Simulation summary

When Hg2NiF8 [#12] is calculated with r2SCAN+U+rVV10, the effective mass of electrons along the crystallographic b axis is 1.4 m0 and the effective mass of electrons at an angle of 24° to [101] is 1.4 m0.
When LiVTe3O12 [#3] is calculated with r²SCAN, the out-of-plane (⊥ ab) electron effective mass m* is 1.2 m0, the effective mass of electrons along the crystallographic b axis is 3.1 m0 and the electron effective mass m_e* along the a direction is 3.1 m0.
When 51R-SiC [R3m] is calculated with r²SCAN, the in-plane (ab) electron effective mass is 0.34 m0 and the electron mass parallel to the c-axis is 37 m0. As measured, SiC (4H) has an electron mass of 0.33 m_e (along c, M-L direction). As measured, SiC (4H, P63mc) has an electron mass of 0.42 m_e (in the basal plane, axially averaged analysis, ODCR).
When CaTiF5 [#15] is calculated with r2SCAN+U, the electron effective mass along a direction 2° from [001] is 2.8 m0 and the m_e* at 2° from the (100) plane normal is 40 m0.
We ran r²SCAN on Li3PaGe2Se6 [#12] and found that its electron effective mass in a direction tilted 8 degrees from the a axis is 29 m0 and its effective mass of electrons along the crystallographic b axis is 30 m0.
We ran r2SCAN+rVV10 on C6H4ClIO [P21/c] and found that its effective mass of electrons along the crystallographic b axis is 2.8 m0, its electron effective mass at 6° from the normal to the ab plane is 5.2 m0 and its electron effective mass in a direction tilted 6 degrees from the a axis is 16 m0.
We ran r²SCAN on iron trialuminide [#136] and found that its in-plane (ab) electron effective mass is 1.6 m0 and its electron mass parallel to the c-axis is 0.84 m0.
When Mg2FeO3 [#2] is calculated with r2SCAN+U, the electron effective mass in a direction tilted 7 degrees from the a axis is 1.5 m0, the effective mass of electrons at an angle of 13° to [011] is 1.7 m0 and the effective mass of electrons at an angle of 10° to [01−1] is 2.4 m0.
We ran r²SCAN on Ca11Mn2N10 [#8] and found that its effective mass of electrons along the crystallographic b axis is 3.2 m0 and its electron effective mass m_e* along the a direction is 3.3 m0.
When NaMgAlH6 [#102] is calculated with r²SCAN, the in-plane (ab) electron effective mass is 0.41 m0 and the electron mass parallel to the c-axis is 0.40 m0.
When Cs4HTeBr [#107] is calculated with r2SCAN+rVV10, the in-plane (ab) electron effective mass is 0.38 m0 and the electron mass parallel to the c-axis is 0.67 m0.
We ran r2SCAN+rVV10 on AgPb4O4Cl [#85] and found that its in-plane (ab) electron effective mass is 0.59 m0 and its electron mass parallel to the c-axis is 0.79 m0.
When Ba2Sr6MnTi7O24 [#35] is calculated with r2SCAN+U, the effective mass of electrons along the crystallographic b axis is 1.6 m0, the electron effective mass m_e* along the a direction is 1.7 m0 and the electron mass parallel to the c-axis is 2.9 m0.
We ran r2SCAN+rVV10 on Ba8AgAs5 [#82] and found that its in-plane (ab) electron effective mass is 9.7 m0 and its electron mass parallel to the c-axis is 0.51 m0.
We ran r²SCAN on Na2PuGeS4 [P2/m] and found that its electron effective mass m_e* along the a direction is 22 m0, its effective mass of electrons along the crystallographic b axis is 37 m0 and its out-of-plane (⊥ ab) electron effective mass m* is 42 m0.
We ran r2SCAN+rVV10 on Tl2AgCaCl5 [#36] and found that its electron effective mass m_e* along the a direction is 0.36 m0, its electron mass parallel to the c-axis is 0.65 m0 and its effective mass of electrons along the crystallographic b axis is 38 m0.